Computed values

Task: estimate the r²SCAN+U+rVV10 result for Mg<sub>2</sub>Sc<sub>2</sub>Ti<sub>2</sub>O<sub>9</sub> (space group P-3c1, trigonal).
Answer: mass density 3.91 g cm⁻³

Q: What does DFT (r2SCAN) give for zircon-type thulium orthovanadate?
A: The mass density is 6.15 g cm⁻³ and the E<sub>hull</sub> (compound itself excluded from the hull) is -151 meV/atom.

Q: What does DFT (r2SCAN) give for CaPd<sub>2</sub>Au<sub>4</sub> (space group I4/mmm, tetragonal)?
A: The mass density is 13.33 g cm⁻³, the E<sub>hull</sub> (compound itself excluded from the hull) is -12 meV/atom, the energy of cohesion is 3.88 eV atom⁻¹ and the density of states at the Fermi level is 0.33 per eV per atom.

Q: What does DFT (r2SCAN) give for La<sub>2</sub>NiSi<sub>2</sub> (space group C2/m, monoclinic) (spin-unpolarized)?
A: The mass density is 5.96 g cm⁻³, the energy of cohesion is 5.11 eV atom⁻¹ and the density of states at the Fermi level is 0.589 per eV per atom.

Q: What does DFT (r2SCAN) give for LiPd2Tl (space group I4/mmm)?
A: The mass density is 10.91 g cm⁻³, the E<sub>hull</sub> (compound itself excluded from the hull) is -37 meV/atom, the energy of cohesion is 3.38 eV atom⁻¹ and the density of states at the Fermi level is 0.23 per eV per atom.

Q: What does DFT (r2SCAN) give for Ru2MnGe (space group Fm-3m)?
A: The mass density is 10.28 g cm⁻³, the E<sub>hull</sub> (compound itself excluded from the hull) is -156 meV/atom, the energy of cohesion is 5.27 eV atom⁻¹ and the density of states at the Fermi level is 0.52 per eV per atom.

Q: What does r²SCAN+rVV10 give for KAg<sub>2</sub>AsSe<sub>4</sub> (space group I222, orthorhombic)?
A: The mass density is 5.11 g cm⁻³, the E<sub>hull</sub> (compound itself excluded from the hull) is 15 meV/atom and the energy of cohesion is 3.03 eV atom⁻¹.

Q: What does r²SCAN+rVV10 give for Ca<sub>3</sub>GaN<sub>3</sub> (space group P6<sub>3</sub>/m, hexagonal)?
A: The mass density is 3.47 g cm⁻³, the E<sub>hull</sub> (compound itself excluded from the hull) is -5 meV/atom and the energy of cohesion is 4.45 eV atom⁻¹.

Task: estimate the DFT (r2SCAN) result for La<sub>4</sub>PtCu<sub>3</sub> (space group Pmm2, orthorhombic).
Answer: mass density 7.74 g cm⁻³, E<sub>hull</sub> (compound itself excluded from the hull) 30 meV/atom, energy of cohesion 4.57 eV atom⁻¹ and density of states at the Fermi level 0.85 per eV per atom

Q: What does r²SCAN+rVV10 give for NbMoSe<sub>4</sub> (space group P-6m2, hexagonal)?
A: The mass density is 6.51 g cm⁻³, the E<sub>hull</sub> (compound itself excluded from the hull) is 17 meV/atom, the energy of cohesion is 4.79 eV atom⁻¹ and the density of states at the Fermi level is 0.12 per eV per atom.

Q: What does DFT (r2SCAN) give for Ti<sub>5</sub>VC<sub>4</sub> (space group C2/m, monoclinic)?
A: The mass density is 4.79 g cm⁻³ and the density of states at the Fermi level is 0.555 per eV per atom.

Q: What does DFT (r2SCAN) give for PtTiO<sub>4</sub> (space group I4<sub>1</sub>md, tetragonal)?
A: The mass density is 7.94 g cm⁻³, the E<sub>hull</sub> (compound itself excluded from the hull) is 18 meV/atom and the energy of cohesion is 5.58 eV atom⁻¹.

Q: What does DFT (PBEsol) give for Ti<sub>8</sub>ON<sub>3</sub> (space group C2/m, monoclinic)?
A: The mass density is 5.07 g cm⁻³, the E<sub>hull</sub> (compound itself excluded from the hull) is 47 meV/atom and the density of states at the Fermi level is 1.01 per eV per atom.

Task: estimate the DFT (r2SCAN) result for U3Co2Ni4 (space group P-1).
Answer: mass density 13.84 g cm⁻³, E<sub>hull</sub> (compound itself excluded from the hull) 53 meV/atom, energy of cohesion 5.11 eV atom⁻¹ and density of states at the Fermi level 1.36 per eV per atom

Task: estimate the r²SCAN+rVV10 result for M-LiTa<sub>3</sub>O<sub>8</sub>.
Answer: mass density 8.29 g cm⁻³, E<sub>hull</sub> (compound itself excluded from the hull) -9 meV/atom and energy of cohesion 7.20 eV atom⁻¹

When AgI (F-43m) is measured, the density is 5.67 g/cm³ (miersite, calculated from X-ray cell). When AgI (phase not stated) is measured, the cohesive energy is 108.5 kcal/mol (298 K).
Q: What does DFT (r2SCAN) give for AgI (space group F-43m)?
A: The mass density is 5.48 g cm⁻³, the E<sub>hull</sub> (compound itself excluded from the hull) is -81 meV/atom and the energy of cohesion is 2.37 eV atom⁻¹.

Q: What does DFT (r2SCAN) give for ScZr<sub>7</sub> (space group P-6m2, hexagonal)?
A: The mass density is 6.03 g cm⁻³, the E<sub>hull</sub> (compound itself excluded from the hull) is 17 meV/atom, the energy of cohesion is 5.48 eV atom⁻¹ and the density of states at the Fermi level is 0.65 per eV per atom.

Q: What does DFT (r2SCAN) give for Zr<sub>63</sub>Os (space group Im-3m, cubic)?
A: The mass density is 6.68 g cm⁻³, the E<sub>hull</sub> (compound itself excluded from the hull) is 97 meV/atom, the energy of cohesion is 5.65 eV atom⁻¹ and the density of states at the Fermi level is 1.47 per eV per atom.

Task: estimate the DFT (r2SCAN) result for Ta7Al (space group Pm-3).
Answer: mass density 15.05 g cm⁻³, energy of cohesion 7.51 eV atom⁻¹ and density of states at the Fermi level 0.707 per eV per atom

Q: What does DFT (r2SCAN) give for Ta<sub>4</sub>BTe<sub>8</sub> (space group Pbam, orthorhombic)?
A: The mass density is 8.09 g cm⁻³, the E<sub>hull</sub> (compound itself excluded from the hull) is -32 meV/atom, the energy of cohesion is 4.80 eV atom⁻¹ and the density of states at the Fermi level is 0.23 per eV per atom.

Q: What does DFT (r2SCAN) give for Ho2Ni2Bi (space group Cmmm)?
A: The mass density is 10.58 g cm⁻³, the E<sub>hull</sub> (compound itself excluded from the hull) is 84 meV/atom and the density of states at the Fermi level is 0.54 per eV per atom.

Task: estimate the DFT (r2SCAN) result for Li<sub>6</sub>Mn<sub>2</sub>O<sub>7</sub> (space group P-1, triclinic).
Answer: mass density 3.41 g cm⁻³, E<sub>hull</sub> (compound itself excluded from the hull) 29 meV/atom and energy of cohesion 4.56 eV atom⁻¹

Q: What does DFT (r2SCAN) give for Sc<sub>6</sub>F (space group P-31m, trigonal)?
A: The mass density is 3.18 g cm⁻³, the energy of cohesion is 4.30 eV atom⁻¹ and the density of states at the Fermi level is 1.172 per eV per atom.

Task: estimate the r²SCAN+rVV10 result for RhAuSn2 (space group P-3m1).
Answer: mass density 10.92 g cm⁻³, E<sub>hull</sub> (compound itself excluded from the hull) -19 meV/atom, energy of cohesion 4.44 eV atom⁻¹ and density of states at the Fermi level 0.39 per eV per atom

Task: estimate the DFT (r2SCAN) result for Zn<sub>2</sub>GeSiP<sub>4</sub> (space group I-4, tetragonal).
Answer: mass density 3.80 g cm⁻³, E<sub>hull</sub> (compound itself excluded from the hull) 0 meV/atom and energy of cohesion 3.48 eV atom⁻¹

Q: What does DFT (PBEsol) give for Pb<sub>6</sub>IrO<sub>12</sub> (space group R-3, rhombohedral)?
A: The mass density is 10.11 g cm⁻³, the E<sub>hull</sub> (compound itself excluded from the hull) is 33 meV/atom and the density of states at the Fermi level is 0.33 per eV per atom.

As measured, SbAsS3 (P21/c) has a density of 3.92 g/cm³ (getchellite).
Task: estimate the r²SCAN+rVV10 result for SbAsS3 (space group P21/c).
Answer: mass density 3.91 g cm⁻³, E<sub>hull</sub> (compound itself excluded from the hull) 18 meV/atom and energy of cohesion 3.25 eV atom⁻¹

Task: estimate the r²SCAN+rVV10 result for Mg<sub>3</sub>Te<sub>2</sub>Se (space group Cmc2<sub>1</sub>, orthorhombic).
Answer: mass density 3.67 g cm⁻³, E<sub>hull</sub> (compound itself excluded from the hull) 13 meV/atom and energy of cohesion 3.36 eV atom⁻¹

Q: What does DFT (PBEsol) give for Ti<sub>8</sub>CN<sub>4</sub> (space group P-4m2, tetragonal)?
A: The mass density is 5.03 g cm⁻³, the E<sub>hull</sub> (compound itself excluded from the hull) is 56 meV/atom and the density of states at the Fermi level is 0.57 per eV per atom.

When IrO2 (P42/mnm) is measured, the density is 11.7 g/cm³.
Task: estimate the DFT (PBEsol) result for rutile-type iridium(IV) oxide.
Answer: mass density 11.81 g cm⁻³, E<sub>hull</sub> (compound itself excluded from the hull) -191 meV/atom and density of states at the Fermi level 0.46 per eV per atom

Task: estimate the r²SCAN+rVV10 result for Na<sub>15</sub>Ba<sub>12</sub>PdAs<sub>16</sub> (space group Cm, monoclinic).
Answer: mass density 4.55 g cm⁻³, E<sub>hull</sub> (compound itself excluded from the hull) 21 meV/atom, energy of cohesion 3.17 eV atom⁻¹ and density of states at the Fermi level 0.21 per eV per atom

Q: What does r²SCAN+rVV10 give for Cd3Bi4As2 (space group P-1)?
A: The mass density is 8.68 g cm⁻³, the E<sub>hull</sub> (compound itself excluded from the hull) is 158 meV/atom, the energy of cohesion is 2.18 eV atom⁻¹ and the density of states at the Fermi level is 0.27 per eV per atom.